Calculated properties

At the PET-OMAD-S (machine-learned potential) level, BiScSe₃ (P2₁/m, no. 11) shows a volume of 26.7 Å³ per atom.